Simulation summary

Formula  Symmetry  System  Functional  Remark  Result
reaction of GeCl₄ with SiHCl₃ to form GeCl₃SiCl₃ and HCl in the gas phase  -  -  transition-state theory with Eckart tunneling on PW6B95-D3(BJ)//ωB97X-D3(BJ)  not checked against measurements  log10 of the rate constant in cm³ molecule⁻¹ s⁻¹ (100 °C, high-pressure limit) -49.5; log10 of the rate constant in cm³ molecule⁻¹ s⁻¹ (200 °C, high-pressure limit) -42.1; log10 of the rate constant in cm³ molecule⁻¹ s⁻¹ (300 °C, high-pressure limit) -37.3; log10 of the rate constant in cm³ molecule⁻¹ s⁻¹ (400 °C, high-pressure limit) -33.8
Er-doped wurtzite GaN with Er on 33.3% of cation sites  -  zero stress, one Ga₃₂Er₁₆N₄₈ SQS supercell, coherent switching path through the planar layered-hexagonal structure  LDA  not checked against measurements  switching barrier 233.4 meV per formula unit; energy of the reversed state relative to the start, with the dopants left in place 1.2 meV per formula unit; spontaneous polarization (half the charge switched along c) 110.4 μC/cm²
Al-Sc compound Al₃Sc  Pm3̄m  scandium antisite on the aluminum site  r²SCAN + dilute-defect thermodynamics  not checked against measurements  effective formation energy at low temperature (stoichiometric crystal) 1.80 eV
gaseous MnI⁺  -  cation of: manganese monoiodide  ωB97M-V//ωB97X-D3(BJ)  -  ground-state spin multiplicity 6